First-principles data

VSi2 (vanadium disilicide) in Fddd, no. 70, in the TiSi2 lattice by MACE-MPA-0 (machine-learned potential) (remark: without LO-TO splitting) → highest phonon wavenumber at q = 0 (without LO–TO splitting) 310 cm^-1
Nb4B2SnTe in P-6m2, no. 187, -2.4% uniaxial strain parallel to [11-20] by GGA-PBEsol (remark: without LO-TO splitting) → highest phonon wavenumber at q = 0 (without LO–TO splitting) 651 cm^-1
InB4NAs4 in R3m, -2.4% biaxial strain in the (10-10) plane by MACE-MPA-0 (machine-learned potential) (remark: without LO-TO splitting) → highest phonon wavenumber at q = 0 (without LO–TO splitting) 657 cm^-1
ThNBr (thorium nitride bromide) in P4/nmm, no. 129 by LDA (remark: doubtful: it relaxed to a cell whose proportions differ from the given one's by over 8%; without LO-TO splitting) → highest phonon wavenumber at q = 0 (without LO–TO splitting) 559 cm^-1
Al2Ta3Ti3C4 in P3m1, no. 156 by PET-MAD-S 1.6 (machine-learned potential) (remark: without LO-TO splitting) → highest phonon wavenumber at q = 0 (without LO–TO splitting) 651 cm^-1
CdLiRbO2 in C2/m, no. 12, +3% (001) biaxial strain, out-of-plane dimension fixed by GGA-PBEsol (remark: without LO-TO splitting) → highest phonon wavenumber at q = 0 (without LO–TO splitting) 468 cm^-1
PbSnNb10 in C2/m, no. 12, -0.75% uniaxial strain parallel to [100] by PET-OMAD-S (machine-learned potential) (remark: without LO-TO splitting) → highest phonon wavenumber at q = 0 (without LO–TO splitting) 234 cm^-1
BSiAsN4 in R3, no. 146 by GGA-PBEsol (remark: without LO-TO splitting) → highest phonon wavenumber at q = 0 (without LO–TO splitting) 1268 cm^-1
Al3NiCoRu in P4mm, no. 99, (110) biaxial strain, ε = -1% by HSE (remark: without LO-TO splitting) → highest phonon wavenumber at q = 0 (without LO–TO splitting) 430 cm^-1
Pt8Mo in I4/mmm, no. 139 by GGA-PBEsol (remark: without LO-TO splitting) → highest phonon wavenumber at q = 0 (without LO–TO splitting) 189 cm^-1
SrZnC2O6 in R-3 by GGA-PBEsol (remark: without LO-TO splitting) → highest phonon wavenumber at q = 0 (without LO–TO splitting) 1403 cm^-1
WV in Fd-3m, no. 227, +1.5% (111) biaxial strain, out-of-plane dimension fixed by HSE (remark: without LO-TO splitting) → highest phonon wavenumber at q = 0 (without LO–TO splitting) 288 cm^-1
MgSr5S6 in C2/m, no. 12 by PET-OMat-S (machine-learned potential) (remark: without LO-TO splitting) → highest phonon wavenumber at q = 0 (without LO–TO splitting) 257 cm^-1
wolframite-type GaTaO4 in P2/c by PET-OMat-S (machine-learned potential) (remark: without LO-TO splitting) → highest phonon wavenumber at q = 0 (without LO–TO splitting) 803 cm^-1
Sb4AlNAs4 in I-4, no. 82, ε = +1% along [110], all other strain components zero by PET-OMAD-S (machine-learned potential) (remark: without LO-TO splitting) → highest phonon wavenumber at q = 0 (without LO–TO splitting) 375 cm^-1
Zn3CdS3Se in R3m, no. 160, applied [0001]–[11-20] shear of +4.5% by Stillinger-Weber (force field) (remark: without LO-TO splitting) → highest phonon wavenumber at q = 0 (without LO–TO splitting) 460 cm^-1
rhombohedral lanthanum aluminate in R-3c, no. 167, (10-10) biaxial strain, ε = +0.8% by r²SCAN (remark: without LO-TO splitting) → highest phonon wavenumber at q = 0 (without LO–TO splitting) 759 cm^-1
ordered Mg0.5Zn0.5Te in I-42d, no. 122, (110) biaxial strain, ε = -1% by GGA-PBEsol (remark: without LO-TO splitting) → highest phonon wavenumber at q = 0 (without LO–TO splitting) 257 cm^-1
AlLuY2O in P4/mmm, no. 123, at 10 gigapascals by GGA-PBEsol (remark: without LO-TO splitting) → highest phonon wavenumber at q = 0 (without LO–TO splitting) 518 cm^-1
Sb4Se3 in R-3m, no. 166 by r2SCAN+D3(BJ) (remark: without LO-TO splitting) → highest phonon wavenumber at q = 0 (without LO–TO splitting) 198 cm^-1
AlBN2 in P3m1, at 5 GPa by r²SCAN (remark: without LO-TO splitting) → highest phonon wavenumber at q = 0 (without LO–TO splitting) 1040 cm^-1
Cr2Ti in Fd-3m, no. 227, ε = +1% along [111], all other strain components zero by GGA-PBEsol (remark: without LO-TO splitting) → highest phonon wavenumber at q = 0 (without LO–TO splitting) 416 cm^-1
SrSiF6 (strontium hexafluorosilicate) in Fm-3m, no. 225 by N12 (remark: without LO-TO splitting) → highest phonon wavenumber at q = 0 (without LO–TO splitting) 708 cm^-1
MgIrZn in Imma by GGA-PBEsol (remark: without LO-TO splitting) → highest phonon wavenumber at q = 0 (without LO–TO splitting) 330 cm^-1